Calculated properties

Ni$_{2}$YSbO$_{6}$ (#146), calculated at 300 K by r²SCAN+U => lattice thermal conductivity (k$_{L}$) 9.0 W/mK, k$_{L}$ (no isotope scattering) 9.0 W/mK, κ$_{L}$ at 100 nm grain size 5.0 W/mK, thermal diffusivity α (lattice only) 3.2 mm²/s, volumetric heat capacity at constant volume 2.77 MJ/(m³ K), heat-capacity-weighted anharmonic linewidth-to-frequency ratio in percent 1.6
MnPdO4 (C2/m), at 300 K by r²SCAN+U+rVV10 => lattice thermal conductivity (k$_{L}$) 120 W/mK, k$_{L}$ (no isotope scattering) 130 W/mK, κ$_{L}$ at 100 nm grain size 51 W/mK, thermal diffusivity α (lattice only) 45 mm²/s, volumetric heat capacity at constant volume 2.66 MJ/(m³ K), heat-capacity-weighted anharmonic linewidth-to-frequency ratio in percent 0.27